First-principles data

compound, symmetry, system, theory, remark, work function [eV], observed
(11-20)-oriented δ-tungsten mononitride surface, "P-6m2, No. 187", film 8.5 angstroms in thickness, vdW-DF-C09, -, 4.3, WN (phase not stated): work function = 5 eV (capacitor top electrode material)
(001)-oriented WCr2Si6 surface, "C222, No. 21", film 6.4 angstroms in thickness, WC, doubtful, 4.5, -